Relaxed structures from a DFT study of Cl substituting for Al at the metastable form of the coincidence interface of Al-terminated θ-CuAl2(001) with N-terminated WC-type TaN(0001)

They can include metastable forms and reference structures, such as a clean host or a free molecule. Learned potentials proposed many of the starting structures, and made any amorphous part.

A slab (Al70Cu35N60Ta45), relaxed in r2SCAN with the first 48 atoms held:
210
Lattice="6.0007 6.0007 0 -12.0015 6.0007 0 0 0 35.68" pbc="T T F"
Ta 0.406 1.334 13.439
Ta 2.379 3.336 13.401
Ta -6.038 5.78 13.444
Ta -8.828 6.54 13.379
Ta -4.007 7.711 13.428
Ta -4.772 10.523 13.443
Ta -2.414 2.139 13.466
Ta -5.202 2.934 13.484
Ta -0.398 4.147 13.478
Ta -3.206 4.921 13.535
Ta 4.409 5.306 13.467
Ta 1.585 6.112 13.48
Ta -1.187 6.921 13.515
Ta -6.847 8.548 13.485
Ta -2.041 9.744 13.464
N 0.813 2.938 14.83
N -1.954 3.702 14.824
N -4.922 4.561 14.791
N -7.68 5.395 14.809
N 0.007 5.747 14.82
N -10.389 6.131 14.807
N -2.795 6.582 14.825
N -5.625 7.399 14.766
N 2.019 7.687 14.844
N -8.499 8.133 14.788
N -3.623 9.255 14.849
N -1.195 0.928 14.883
N 2.797 4.888 14.87
N -6.329 10.164 14.871
N -0.79 8.56 15.039
Al -6.528 4.344 15.823
Al -5.279 8.895 15.844
Al -0.747 2.615 15.869
Al 3.145 6.457 15.865
Al -8.827 6.557 15.943
Al -2.45 8.074 15.897
Al -5.905 11.74 15.856
Al 2.391 3.307 15.981
Cu -4.434 6.116 15.994
Al 0.831 8.003 16.276
Cu -2.296 4.646 16.617
Al 0.194 5.395 16.667
Al -6.345 6.666 17.546
Al -4.558 4.31 17.619
Cu -1.106 0.701 17.705
Cu -2.805 2.608 17.842
Cu -3.472 9.281 17.811
Cu -8.476 8.254 17.87
N -1.285 1.008 6.515
N 0.716 3.008 6.51
N -2.081 3.806 6.535
N -4.876 4.602 6.535
N 2.718 5.01 6.513
N -7.678 5.402 6.508
N -0.08 5.806 6.534
N -10.485 6.207 6.499
N -2.877 6.602 6.536
N -5.68 7.404 6.512
N 1.92 7.806 6.534
N -8.482 8.209 6.498
N -0.876 8.601 6.533
N -3.679 9.405 6.512
N -6.485 10.209 6.506
Ta 0.368 1.355 7.565
Ta -2.43 2.154 7.592
Ta -5.227 2.951 7.6
Ta 2.369 3.357 7.561
Ta -0.429 4.154 7.59
Ta -3.226 4.951 7.605
Ta 4.369 5.357 7.573
Ta -6.029 5.753 7.578
Ta 1.571 6.155 7.591
Ta -8.831 6.555 7.553
Ta -1.226 6.951 7.603
Ta -4.029 7.754 7.579
Ta -6.83 8.556 7.566
Ta -2.028 9.753 7.578
Ta -4.831 10.555 7.564
N -1.212 0.933 9.141
N 0.786 2.935 9.135
N 2.791 4.938 9.14
N -7.603 5.324 9.136
N -10.412 6.129 9.124
N -5.606 7.33 9.14
N -8.407 8.135 9.125
N -3.603 9.326 9.14
N -6.409 10.132 9.134
N -2.01 3.733 9.162
N -4.803 4.528 9.163
N -0.008 5.734 9.161
N -2.801 6.525 9.165
N 1.991 7.733 9.161
N -0.803 8.526 9.162
Ta 0.387 1.331 10.542
Ta 2.391 3.334 10.535
Ta -8.81 6.53 10.525
Ta -6.809 8.534 10.547
Ta -4.809 10.529 10.542
Ta -2.409 2.132 10.571
Ta -5.208 2.931 10.581
Ta -0.41 4.133 10.568
Ta -3.208 4.929 10.588
Ta 4.394 5.333 10.554
Ta -6.007 5.731 10.555
Ta 1.593 6.134 10.57
Ta -1.205 6.93 10.585
Ta -4.005 7.725 10.554
Ta -2.004 9.727 10.557
N -1.211 0.93 11.993
N 0.785 2.931 11.978
N -2.015 3.737 12.025
N -4.814 4.538 12.026
N 2.799 4.939 11.992
N -7.615 5.333 11.98
N -0.01 5.74 12.019
N -10.423 6.135 11.968
N -2.799 6.518 12.026
N -5.626 7.349 11.982
N 1.987 7.739 12.019
N -8.414 8.142 11.964
N -0.809 8.538 12.023
N -3.607 9.33 11.986
N -6.409 10.135 11.997
Cu 1.282 1.324 17.742
Cu -0.435 3.446 18.149
Cu 2.129 6.448 18.104
Cu -6.964 3.904 18.222
Cu -3.841 6.744 18.239
Cu -6.098 9.134 18.2
Al -8.813 5.564 18.482
Al 3.853 4.674 18.916
Al -2.368 4.816 19.202
Al -1.736 7.701 19.204
Al -5.53 11.459 19.296
Al 0.247 5.74 19.548
Al 1.673 3.067 19.564
Al -1.543 1.534 19.812
Al -4.404 2.616 19.773
Al -5.606 5.466 19.82
Al -7.319 7.497 19.884
Al -4.4 8.647 19.935
Cu -9.633 6.722 20.443
Cu -0.595 3.642 20.606
Cu 2.404 6.412 20.631
Cu -6.575 3.383 20.699
Cu -3.544 6.45 20.716
Cu -6.535 9.615 20.726
Al 0.372 1.529 21.782
Al -7.655 5.471 21.769
Al -1.523 5.602 21.886
Al 4.472 5.577 21.894
Al -8.662 8.679 21.935
Al -4.521 10.528 21.904
Al -2.66 2.58 21.996
Al 1.424 4.526 21.955
Al -5.693 7.404 22.006
Al 0.376 7.464 22.01
Al -2.601 8.531 21.956
Al -4.547 4.416 22.056
Cu -9.592 6.553 22.927
Cu -0.607 3.571 23.034
Cu -3.553 6.506 23.122
Cu 2.44 6.523 23.144
Cu -6.685 3.558 23.163
Cu -6.616 9.578 23.251
Al -4.558 8.54 24.121
Al 1.327 2.469 24.156
Al -2.592 4.508 24.246
Al 0.31 5.575 24.184
Al -5.595 11.695 24.156
Al -1.485 1.63 24.252
Al -4.713 2.647 24.331
Al 3.25 4.358 24.252
Al -8.752 4.619 24.271
Al -5.72 5.618 24.252
Al -7.705 7.511 24.281
Al -1.582 7.532 24.429
Cu -0.551 3.623 25.605
Cu -3.509 6.487 25.586
Al 2.487 6.546 25.607
Cu -6.936 3.565 25.709
Al -6.608 9.677 25.891
Cu 0.235 1.334 26.134
Cu -2.935 2.921 26.119
Cu -5.657 7.423 26.201
Al -10.277 5.481 26.52
Al -7.53 5.867 26.509
Al -9.306 8.095 26.494
Al -3.523 8.922 26.455
Al -4.874 4.644 26.616
Cu 0.43 5.716 26.629
Cu 3.112 4.53 26.842
Cu 0.87 8.142 26.859
Al -1.93 5.053 27.099
Cu -1.55 7.553 27.288
Al 5.092 5.579 27.844
Al -1.299 2.323 27.937
Cu 0.856 3.629 27.876
Al -3.841 6.754 28.149
Al 2.454 6.629 28.271
Al -6.352 8.271 28.448
Al -2.049 9.815 28.453
Al 1.013 1.253 28.668
Al -3.554 3.536 28.701
Al -8.493 6.485 28.936
Al -4.612 10.396 28.927
Al 3.084 3.202 28.953
Al -5.984 5.468 29.002
Al -0.097 5.961 29.006
Al 0.109 8.538 29.261

A slab (Al69ClCu35N60Ta45), relaxed in r2SCAN with the first 48 atoms held:
210
Lattice="6.0007 6.0007 0 -12.0015 6.0007 0 0 0 35.68" pbc="T T F"
Ta 0.406 1.334 13.439
Ta 2.379 3.336 13.401
Ta -6.038 5.78 13.444
Ta -8.828 6.54 13.379
Ta -4.007 7.711 13.428
Ta -4.772 10.523 13.443
Ta -2.414 2.139 13.466
Ta -5.202 2.934 13.484
Ta -0.398 4.147 13.478
Ta -3.206 4.921 13.535
Ta 4.409 5.306 13.467
Ta 1.585 6.112 13.48
Ta -1.187 6.921 13.515
Ta -6.847 8.548 13.485
Ta -2.041 9.744 13.464
N 0.813 2.938 14.83
N -1.954 3.702 14.824
N -4.922 4.561 14.791
N -7.68 5.395 14.809
N 0.007 5.747 14.82
N -10.389 6.131 14.807
N -2.795 6.582 14.825
N -5.625 7.399 14.766
N 2.019 7.687 14.844
N -8.499 8.133 14.788
N -3.623 9.255 14.849
N -1.195 0.928 14.883
N 2.797 4.888 14.87
N -6.329 10.164 14.871
N -0.79 8.56 15.039
Al -6.528 4.344 15.823
Al -5.279 8.895 15.844
Al -0.747 2.615 15.869
Al 3.145 6.457 15.865
Al -8.827 6.557 15.943
Al -2.45 8.074 15.897
Al -5.905 11.74 15.856
Al 2.391 3.307 15.981
Cu -4.434 6.116 15.994
Al 0.831 8.003 16.276
Cu -2.296 4.646 16.617
Al 0.194 5.395 16.667
Al -6.345 6.666 17.546
Al -4.558 4.31 17.619
Cu -1.106 0.701 17.705
Cu -2.805 2.608 17.842
Cu -3.472 9.281 17.811
Cu -8.476 8.254 17.87
N -1.285 1.008 6.515
N 0.716 3.008 6.51
N -2.081 3.806 6.535
N -4.876 4.602 6.535
N 2.718 5.011 6.513
N -7.678 5.402 6.508
N -0.08 5.806 6.534
N -10.485 6.207 6.499
N -2.877 6.602 6.536
N -5.68 7.405 6.513
N 1.92 7.806 6.534
N -8.483 8.209 6.498
N -0.877 8.601 6.534
N -3.679 9.405 6.512
N -6.485 10.209 6.506
Ta 0.368 1.355 7.565
Ta -2.43 2.154 7.592
Ta -5.227 2.951 7.6
Ta 2.369 3.357 7.561
Ta -0.429 4.154 7.59
Ta -3.226 4.951 7.606
Ta 4.369 5.357 7.573
Ta -6.029 5.753 7.578
Ta 1.571 6.155 7.591
Ta -8.831 6.555 7.553
Ta -1.226 6.951 7.603
Ta -4.029 7.754 7.579
Ta -6.83 8.556 7.566
Ta -2.028 9.753 7.579
Ta -4.831 10.555 7.564
N -1.212 0.933 9.141
N 0.786 2.936 9.135
N 2.791 4.938 9.14
N -7.603 5.324 9.136
N -10.412 6.129 9.125
N -5.606 7.33 9.141
N -8.407 8.135 9.125
N -3.603 9.326 9.14
N -6.409 10.132 9.134
N -2.01 3.734 9.162
N -4.803 4.528 9.164
N -0.008 5.734 9.162
N -2.801 6.525 9.166
N 1.991 7.733 9.161
N -0.803 8.526 9.162
Ta 0.387 1.331 10.542
Ta 2.391 3.334 10.535
Ta -8.81 6.53 10.525
Ta -6.809 8.534 10.547
Ta -4.809 10.529 10.542
Ta -2.409 2.132 10.571
Ta -5.208 2.931 10.581
Ta -0.411 4.133 10.568
Ta -3.208 4.929 10.589
Ta 4.394 5.333 10.554
Ta -6.007 5.731 10.555
Ta 1.593 6.134 10.57
Ta -1.205 6.93 10.585
Ta -4.006 7.725 10.555
Ta -2.004 9.727 10.557
N -1.21 0.93 11.993
N 0.785 2.931 11.978
N -2.016 3.737 12.025
N -4.814 4.538 12.026
N 2.799 4.939 11.992
N -7.616 5.332 11.98
N -0.01 5.74 12.019
N -10.423 6.134 11.968
N -2.799 6.519 12.026
N -5.626 7.349 11.982
N 1.987 7.739 12.018
N -8.414 8.142 11.964
N -0.809 8.538 12.023
N -3.607 9.33 11.986
N -6.409 10.135 11.997
Cu 1.277 1.307 17.742
Cu 2.119 6.445 18.087
Cu -0.429 3.43 18.171
Cu -6.982 3.908 18.201
Cu -3.826 6.729 18.24
Cu -6.104 9.142 18.211
Al -8.846 5.564 18.516
Al 3.833 4.651 18.875
Al -2.372 4.776 19.231
Al -1.71 7.679 19.204
Al -5.562 11.488 19.384
Al 0.254 5.669 19.533
Al 1.686 2.987 19.607
Al -4.44 2.542 19.712
Al -1.552 1.518 19.804
Al -5.606 5.481 19.812
Al -7.349 7.465 19.913
Al -4.385 8.645 19.929
Cu -6.564 3.382 20.64
Cu -0.579 3.594 20.645
Cu 2.396 6.346 20.596
Cu -9.634 6.65 20.566
Cu -3.519 6.451 20.705
Cu -6.531 9.571 20.726
Al 0.376 1.503 21.84
Al -7.664 5.458 21.802
Al 4.43 5.511 21.802
Al -2.686 2.56 21.924
Al -1.515 5.552 21.921
Al 0.384 7.416 21.927
Al -2.566 8.52 21.935
Al -4.501 10.484 21.939
Al -4.497 4.4 21.967
Al 1.403 4.478 21.975
Al -5.627 7.407 22.038
Al -8.703 8.587 21.988
Cu -6.563 3.506 23.084
Cu -0.601 3.526 23.08
Cu 2.411 6.447 23.107
Cu -3.521 6.484 23.114
Cu -9.655 6.459 23.183
Cu -6.553 9.498 23.238
Al -5.913 11.747 23.966
Al -7.564 7.404 24.114
Al -1.712 1.67 24.162
Al -4.576 2.534 24.226
Al 3.291 4.298 24.184
Al -8.583 4.4 24.216
Al -5.562 5.529 24.226
Al -2.587 4.461 24.335
Al 0.379 5.436 24.347
Al -1.447 7.446 24.279
Al -4.477 8.48 24.338
Al 1.289 2.383 24.394
Cu -3.525 6.469 25.54
Cu -6.621 3.63 25.612
Cu -0.663 3.392 25.663
Al 2.582 6.375 25.749
Al -10.082 5.914 25.875
Al -6.223 9.943 25.881
Cu -3.049 2.75 26.243
Cu 1.605 4.165 26.234
Cu 0.368 7.346 26.165
Cu -0.934 0.742 26.251
Al -7.163 6.057 26.324
Al -8.604 8.437 26.329
Al -1.428 5.578 26.65
Al -2.549 8.452 26.576
Al -4.649 4.689 26.767
Cu -5.062 7.877 26.896
Cu 1.092 1.863 27.123
Cu 3.809 4.827 27.331
Al -4.128 10.012 27.968
Al -0.251 3.581 28.177
Al -7.088 4.004 28.238
Al 1.276 5.838 28.194
Al -2.314 1.31 28.341
Cu -0.948 7.457 28.265
Al -5.908 11.816 28.293
Al -4.742 2.471 28.429
Al -8.979 6.522 28.351
Al -3.361 6.611 28.385
Al -6.791 9.026 28.421
Al 2.376 3.309 28.739
Al -2.734 4.018 28.684
Al -6.088 6.464 28.792
Cl -0.962 0.613 30.2

A slab (Al70Cu35N60Ta45), relaxed in r2SCAN with the first 48 atoms held:
210
Lattice="6.0007 6.0007 0 -12.0015 6.0007 0 0 0 35.68" pbc="T T F"
Ta 0.406 1.334 13.439
Ta 2.379 3.336 13.401
Ta -6.038 5.78 13.444
Ta -8.828 6.54 13.379
Ta -4.007 7.711 13.428
Ta -4.772 10.523 13.443
Ta -2.414 2.139 13.466
Ta -5.202 2.934 13.484
Ta -0.398 4.147 13.478
Ta -3.206 4.921 13.535
Ta 4.409 5.306 13.467
Ta 1.585 6.112 13.48
Ta -1.187 6.921 13.515
Ta -6.847 8.548 13.485
Ta -2.041 9.744 13.464
N 0.813 2.938 14.83
N -1.954 3.702 14.824
N -4.922 4.561 14.791
N -7.68 5.395 14.809
N 0.007 5.747 14.82
N -10.389 6.131 14.807
N -2.795 6.582 14.825
N -5.625 7.399 14.766
N 2.019 7.687 14.844
N -8.499 8.133 14.788
N -3.623 9.255 14.849
N -1.195 0.928 14.883
N 2.797 4.888 14.87
N -6.329 10.164 14.871
N -0.79 8.56 15.039
Al -6.528 4.344 15.823
Al -5.279 8.895 15.844
Al -0.747 2.615 15.869
Al 3.145 6.457 15.865
Al -8.827 6.557 15.943
Al -2.45 8.074 15.897
Al -5.905 11.74 15.856
Al 2.391 3.307 15.981
Cu -4.434 6.116 15.994
Al 0.831 8.003 16.276
Cu -2.296 4.646 16.617
Al 0.194 5.395 16.667
Al -6.345 6.666 17.546
Al -4.558 4.31 17.619
Cu -1.106 0.701 17.705
Cu -2.805 2.608 17.842
Cu -3.472 9.281 17.811
Cu -8.476 8.254 17.87
N -1.286 1.008 6.515
N 0.716 3.008 6.51
N -2.081 3.806 6.535
N -4.876 4.602 6.535
N 2.718 5.011 6.513
N -7.678 5.402 6.508
N -0.08 5.806 6.534
N -10.485 6.207 6.499
N -2.877 6.602 6.536
N -5.68 7.405 6.513
N 1.92 7.806 6.534
N -8.483 8.209 6.498
N -0.876 8.601 6.533
N -3.679 9.405 6.512
N -6.485 10.209 6.506
Ta 0.368 1.355 7.565
Ta -2.43 2.154 7.592
Ta -5.227 2.952 7.6
Ta 2.369 3.357 7.561
Ta -0.429 4.154 7.59
Ta -3.226 4.951 7.605
Ta 4.369 5.357 7.573
Ta -6.029 5.753 7.578
Ta 1.571 6.155 7.591
Ta -8.831 6.555 7.553
Ta -1.226 6.951 7.603
Ta -4.029 7.754 7.579
Ta -6.83 8.556 7.566
Ta -2.028 9.753 7.578
Ta -4.831 10.555 7.564
N -1.212 0.933 9.141
N 0.786 2.936 9.135
N 2.791 4.938 9.14
N -7.603 5.324 9.136
N -10.412 6.129 9.124
N -5.606 7.33 9.14
N -8.407 8.135 9.125
N -3.603 9.326 9.14
N -6.409 10.132 9.134
N -2.01 3.734 9.162
N -4.803 4.528 9.164
N -0.008 5.734 9.162
N -2.801 6.525 9.166
N 1.991 7.733 9.161
N -0.803 8.527 9.162
Ta 0.388 1.331 10.541
Ta 2.391 3.334 10.535
Ta -8.81 6.53 10.525
Ta -6.809 8.534 10.547
Ta -4.809 10.529 10.542
Ta -2.409 2.132 10.571
Ta -5.208 2.931 10.581
Ta -0.41 4.133 10.568
Ta -3.208 4.929 10.589
Ta 4.394 5.333 10.554
Ta -6.007 5.731 10.555
Ta 1.593 6.134 10.57
Ta -1.205 6.93 10.585
Ta -4.005 7.725 10.555
Ta -2.004 9.727 10.557
N -1.21 0.93 11.993
N 0.785 2.931 11.978
N -2.016 3.737 12.025
N -4.814 4.538 12.026
N 2.8 4.939 11.992
N -7.616 5.333 11.98
N -0.01 5.74 12.019
N -10.423 6.135 11.968
N -2.799 6.519 12.025
N -5.626 7.349 11.982
N 1.987 7.739 12.019
N -8.415 8.142 11.964
N -0.809 8.538 12.023
N -3.607 9.33 11.986
N -6.409 10.135 11.997
Cu 1.265 1.334 17.711
Cu 2.107 6.446 18.081
Cu -0.437 3.434 18.18
Cu -6.983 3.92 18.223
Cu -3.795 6.713 18.24
Cu -6.102 9.141 18.191
Al -8.852 5.582 18.506
Al 3.825 4.657 18.875
Al -1.701 7.684 19.225
Al -2.378 4.769 19.25
Al -5.552 11.496 19.347
Al 0.248 5.662 19.54
Al 1.663 2.982 19.594
Al -4.438 2.553 19.733
Al -1.548 1.533 19.806
Al -5.576 5.467 19.824
Al -7.344 7.452 19.894
Al -4.391 8.593 19.916
Cu 2.393 6.347 20.584
Cu -9.625 6.649 20.581
Cu -6.557 3.387 20.683
Cu -0.59 3.599 20.682
Cu -6.523 9.574 20.663
Cu -3.504 6.438 20.751
Al 0.383 1.545 21.841
Al -7.643 5.458 21.813
Al 4.434 5.515 21.751
Al 0.375 7.4 21.935
Al -4.443 10.481 21.86
Al -2.685 2.573 21.954
Al -4.507 4.418 22.032
Al 1.382 4.488 21.984
Al -1.514 5.548 21.984
Al -5.638 7.352 21.998
Al -2.542 8.495 21.962
Al -8.694 8.579 21.952
Cu -6.569 3.502 23.149
Cu 2.449 6.441 23.107
Cu -6.591 9.499 23.121
Cu -0.623 3.546 23.168
Cu -9.625 6.496 23.174
Cu -3.492 6.483 23.199
Al -5.84 11.698 23.806
Al 3.207 4.223 24.12
Al -4.538 8.518 24.138
Al -1.658 1.638 24.168
Al -4.568 2.477 24.192
Al -8.579 4.428 24.208
Al -7.538 7.436 24.177
Al -5.546 5.559 24.334
Al 0.402 5.433 24.363
Al 1.193 2.393 24.501
Al -2.631 4.482 24.453
Al -1.462 7.527 24.479
Cu -6.485 3.578 25.693
Cu -3.505 6.693 25.664
Al -6.423 9.919 25.706
Al -10.049 6.032 25.81
Al 2.79 6.325 25.781
Cu -0.833 3.319 25.901
Cu -0.609 0.412 26.004
Cu 0.501 7.141 26.199
Cu -3.372 2.794 26.294
Cu 1.608 4.244 26.328
Cu -5.749 7.604 26.332
Al -7.449 5.784 26.396
Al -8.608 8.406 26.431
Al -3.665 9.29 26.476
Al -1.415 5.621 26.769
Al -4.789 4.934 26.91
Cu 0.98 1.945 27.102
Cu -1.656 8.021 27.184
Cu 3.988 4.939 27.603
Al -1.6 1.529 28.03
Al -5.536 11.524 28.186
Al 1.725 5.969 28.328
Al -3.461 6.791 28.311
Al 0.83 8.469 28.27
Al -0.077 3.845 28.401
Al -6.582 9.026 28.383
Al -2.769 3.94 28.501
Al -7.257 4.115 28.551
Al -9.012 6.51 28.571
Al -6.13 6.524 28.75
Al 2.532 3.289 28.831
Al -3.796 9.467 29.144
Al 0.758 1.602 29.834

A slab (Al69ClCu35N60Ta45), relaxed in r2SCAN with the first 48 atoms held:
210
Lattice="6.0007 6.0007 0 -12.0015 6.0007 0 0 0 35.68" pbc="T T F"
Ta 0.406 1.334 13.439
Ta 2.379 3.336 13.401
Ta -6.038 5.78 13.444
Ta -8.828 6.54 13.379
Ta -4.007 7.711 13.428
Ta -4.772 10.523 13.443
Ta -2.414 2.139 13.466
Ta -5.202 2.934 13.484
Ta -0.398 4.147 13.478
Ta -3.206 4.921 13.535
Ta 4.409 5.306 13.467
Ta 1.585 6.112 13.48
Ta -1.187 6.921 13.515
Ta -6.847 8.548 13.485
Ta -2.041 9.744 13.464
N 0.813 2.938 14.83
N -1.954 3.702 14.824
N -4.922 4.561 14.791
N -7.68 5.395 14.809
N 0.007 5.747 14.82
N -10.389 6.131 14.807
N -2.795 6.582 14.825
N -5.625 7.399 14.766
N 2.019 7.687 14.844
N -8.499 8.133 14.788
N -3.623 9.255 14.849
N -1.195 0.928 14.883
N 2.797 4.888 14.87
N -6.329 10.164 14.871
N -0.79 8.56 15.039
Al -6.528 4.344 15.823
Al -5.279 8.895 15.844
Al -0.747 2.615 15.869
Al 3.145 6.457 15.865
Al -8.827 6.557 15.943
Al -2.45 8.074 15.897
Al -5.905 11.74 15.856
Al 2.391 3.307 15.981
Cu -4.434 6.116 15.994
Al 0.831 8.003 16.276
Cu -2.296 4.646 16.617
Al 0.194 5.395 16.667
Al -6.345 6.666 17.546
Al -4.558 4.31 17.619
Cu -1.106 0.701 17.705
Cu -2.805 2.608 17.842
Cu -3.472 9.281 17.811
Cu -8.476 8.254 17.87
N -1.285 1.008 6.515
N 0.716 3.008 6.51
N -2.081 3.806 6.535
N -4.876 4.602 6.535
N 2.718 5.01 6.513
N -7.678 5.402 6.508
N -0.08 5.806 6.534
N -10.485 6.207 6.499
N -2.877 6.602 6.536
N -5.68 7.405 6.513
N 1.92 7.806 6.534
N -8.482 8.209 6.498
N -0.877 8.601 6.533
N -3.679 9.405 6.512
N -6.485 10.209 6.506
Ta 0.368 1.355 7.565
Ta -2.43 2.154 7.592
Ta -5.227 2.951 7.6
Ta 2.369 3.357 7.561
Ta -0.429 4.154 7.589
Ta -3.226 4.952 7.605
Ta 4.369 5.357 7.573
Ta -6.029 5.753 7.578
Ta 1.571 6.155 7.591
Ta -8.831 6.555 7.553
Ta -1.226 6.951 7.603
Ta -4.029 7.754 7.579
Ta -6.83 8.556 7.566
Ta -2.028 9.753 7.578
Ta -4.831 10.555 7.564
N -1.212 0.933 9.141
N 0.786 2.935 9.135
N 2.791 4.938 9.14
N -7.603 5.325 9.136
N -10.412 6.129 9.124
N -5.606 7.33 9.14
N -8.407 8.135 9.125
N -3.603 9.326 9.14
N -6.409 10.132 9.134
N -2.01 3.733 9.162
N -4.803 4.528 9.163
N -0.008 5.734 9.161
N -2.801 6.525 9.165
N 1.991 7.733 9.161
N -0.803 8.526 9.162
Ta 0.387 1.331 10.542
Ta 2.391 3.334 10.535
Ta -8.81 6.53 10.525
Ta -6.809 8.534 10.547
Ta -4.809 10.529 10.542
Ta -2.409 2.132 10.571
Ta -5.208 2.931 10.581
Ta -0.411 4.133 10.568
Ta -3.208 4.929 10.588
Ta 4.394 5.333 10.555
Ta -6.007 5.731 10.555
Ta 1.593 6.134 10.57
Ta -1.205 6.93 10.585
Ta -4.005 7.725 10.554
Ta -2.004 9.727 10.557
N -1.211 0.93 11.994
N 0.785 2.931 11.978
N -2.016 3.737 12.025
N -4.814 4.538 12.027
N 2.799 4.939 11.992
N -7.615 5.332 11.98
N -0.01 5.74 12.019
N -10.423 6.135 11.968
N -2.799 6.518 12.026
N -5.626 7.349 11.982
N 1.987 7.739 12.019
N -8.414 8.142 11.964
N -0.809 8.538 12.023
N -3.607 9.33 11.987
N -6.409 10.135 11.997
Cu 1.278 1.337 17.731
Cu 2.133 6.44 18.109
Cu -0.428 3.44 18.161
Cu -6.974 3.923 18.215
Cu -3.814 6.73 18.22
Cu -6.112 9.161 18.191
Al -8.833 5.574 18.489
Al 3.85 4.666 18.919
Al -2.382 4.771 19.229
Al -1.725 7.704 19.2
Al -5.544 11.489 19.347
Al 1.692 3.043 19.604
Al 0.244 5.715 19.552
Al -1.575 1.51 19.814
Al -4.395 2.544 19.751
Al -5.597 5.484 19.805
Al -7.325 7.497 19.893
Al -4.424 8.625 19.915
Cu -9.616 6.701 20.492
Cu -0.566 3.612 20.622
Cu -6.537 3.381 20.668
Cu 2.4 6.325 20.665
Cu -3.527 6.453 20.688
Cu -6.535 9.606 20.739
Al 0.386 1.495 21.797
Al -7.631 5.484 21.787
Al 4.44 5.518 21.938
Al -1.527 5.572 21.892
Al -2.584 8.542 21.894
Al -4.493 10.505 21.909
Al -2.689 2.518 21.979
Al -4.502 4.404 21.987
Al 1.444 4.454 22.043
Al -5.686 7.429 22.038
Al 0.398 7.42 21.998
Al -8.632 8.632 22.019
Cu -0.605 3.53 23.026
Cu -9.57 6.513 23.022
Cu -6.605 3.542 23.091
Cu -3.561 6.507 23.092
Cu 2.392 6.425 23.231
Cu -6.591 9.517 23.298
Al -1.583 1.559 24.145
Al -4.456 8.615 24.144
Al -5.65 11.671 24.052
Al 1.378 2.405 24.213
Al -2.631 4.45 24.196
Al -1.566 7.509 24.217
Al -4.613 2.554 24.328
Al -8.609 4.595 24.282
Al 0.289 5.542 24.346
Al -5.611 5.618 24.253
Al -7.703 7.502 24.373
Al 3.362 4.297 24.471
Cu -6.639 3.54 25.515
Cu -0.478 3.492 25.477
Cu -3.565 6.568 25.571
Al 2.475 6.455 25.755
Cu -0.199 1.02 26.055
Cu -5.772 7.733 26.097
Cu -2.778 2.784 26.152
Al -9.874 6.212 26.264
Al -6.276 10.268 26.311
Al -7.249 5.719 26.454
Al -3.53 9.166 26.584
Cu 1.679 2.744 26.697
Al -4.625 4.584 26.665
Cu -1.564 7.545 26.7
Al -1.793 5.084 26.783
Cu 0.94 8.101 26.974
Cu 3.356 4.628 27.109
Cu 0.718 5.153 27.05
Al -8.001 8.193 27.341
Al -0.583 2.858 27.876
Al -1.035 9.479 28.039
Al -3.42 6.73 28.186
Al 5.069 6.1 28.322
Al 2.316 6.566 28.486
Al -3.098 3.379 28.623
Al -5.591 8.268 28.61
Al -0.491 6.583 28.736
Al -4.534 10.729 28.664
Al -10.519 7.433 28.897
Al -8.062 5.908 28.962
Al -5.392 5.226 29.299
Al 0.77 8.562 29.84
Cl 1.864 2.271 30.839
